| Compound | Symmetry | System | Functional | Remark | Result |
|---|---|---|---|---|---|
| Al6GaPAs6 | R3m | neutral phosphorus on the aluminum site (P(Al)) (site 5 of 6), 42-atom simulation cell, with respect to the elemental phases | PET-MAD-S 1.6 (machine-learned potential) | - | formation energy 2.88 eV |
| Co4MgGe6(001) slab | I-42m | 4.3 Å thick layer | PBEsol | - | work function 4.96 eV |
| Au6MgBa2Si | R-3m | gold-site indium (In(Au)), site fraction 1/18 | HSE06 | - | substitution energy 0.50 eV |
| Zr3SSe4Te | P3m1 | neutral selenium on the tellurium site (Se(Te)), 36-atom simulation cell, with respect to the elemental phases | rVV10 | - | formation energy -0.68 eV |
| Ni3AsS | Pmc2_1 | - | optB88-vdW | doubtful: it includes the strain energy of another functional's geometry | formation energy -0.26 eV per atom |
| Al2BP3 | - | (100)-cut slab, ca. 7 Å thick, in the ordered crystal's own setting, outermost P sites occupied by N | PBEsol | - | electron affinity 4.12 eV |
| FeRu2Ni2Cu | C2 | - | v2-sregTM | not the ground state | density of states within about 0.4 eV of the Fermi level 1.252 states/eV per atom; spin polarisation near the Fermi level 4.43 %; largest spin moment on one atom 2.196 μB |
| Ir2MnHf3(110) slab | P4/mmm | 6.9 Å thick layer | r²SCAN | - | calculated band gap 0.00 eV |
| GaAgSeS | Pc | - | SevenNet-0 (machine-learned potential) | - | shear modulus (Hill average) 15.06 GPa; Young's modulus (Hill average) 41.00 GPa; highest zone-centre vibration of the computed cell 300.1 cm⁻¹; energy of mixing from AgGaS2 and AgGaSe2 in the Pna21 structure 2.923 meV/atom; Poisson's ratio (Hill average) 0.361; longitudinal speed of sound in a polycrystal 3.725 km/s |
| In2Ga3Sb5 | I-4m2 | - | HSE06 | - | formation energy -0.22 eV per atom |
| WTa2C3 | I4/mmm | - | r²SCAN | - | formation energy -0.41 eV per atom |
| CaPdRuGe2 | I-4m2 | Pt substituting for Pd, 1 in 5 | HISS | - | density of states within about 0.4 eV of the Fermi level 0.235 states/eV per atom |
| FeMnYSi2(100) slab | I-4m2 | 3.8 Å thick layer | HSE06 | - | density of states within about 0.2 eV of the Fermi level 0.217 states/eV per atom; spin polarisation near the Fermi level 94.95 %; largest spin moment on one atom 3.830 μB |
| Cd2Mg2S3Se | Cm | neutral magnesium vacancy (V(Mg)) (next to 4 S), periodic cell with 32 atoms | r²SCAN | - | net spin moment of the cell 1.974 μB; largest spin moment on one atom 0.432 μB |
| silver tricyanomethanide | Cm | silver-site magnesium (Mg(Ag)), site fraction 1/4 | rev-vdW-DF2 | doubtful: it relaxed to a cell whose proportions differ from the given one's by over 8% | net spin moment of the cell 0.332 μB; largest spin moment on one atom 0.039 μB |
| Sc3In2GaN6 | P-3m1 | O substituting for N (next to 3 Ga and 3 In), 1 in 18 | r2SCAN+D3(BJ) | - | substitution energy -2.64 eV |
| Al5Ga | P-3m1 | neutral gallium on the aluminum site (Ga(Al)) (site 1 of 3), periodic cell with 24 atoms | SCAN | - | density of states within about 0.4 eV of the Fermi level 0.391 states/eV per atom |
| CoRaO6At | P312 | - | HSE12 | - | calculated smallest direct gap 3.507 eV; hole mass (harmonic mean over directions) 2.997 m_e |
| Ge8SnSi | Cm | - | GFN1-xTB (tight binding) | - | longitudinal speed of sound in a polycrystal 4.822 km/s; transverse speed of sound in a polycrystal 2.580 km/s; elastic Debye temperature 294.4 K |
| Al2Fe | Fddd | neutral iron vacancy (V(Fe)), periodic cell with 48 atoms | HSE06 | - | calculated gap between filled and empty levels 0.135 eV |
| SnPt2Ca2 | C2/m | - | rev-vdW-DF2 | - | density of states within about 0.4 eV of the Fermi level 0.469 states/eV per atom |
| AlZn2Pd6La3 | - | (10-10)-cut slab, ca. 10 Å thick, in the ordered crystal's own setting, outermost La sites occupied by Sc | HSE06 | - | calculated band gap 0.00 eV |
| HfTa2AlC2 | P63/mmc | B substituting for C, 1 in 16 | r2SCAN+SOC | doubtful: it includes the strain energy of another functional's geometry | substitution energy 0.65 eV |
| SnW2TaS8 | P3m1 | neutral tantalum on the tungsten site (Ta(W)) (site 2 of 2), 36-atom simulation cell, with respect to the elemental phases | r2SCAN+rVV10 | - | formation energy -1.17 eV |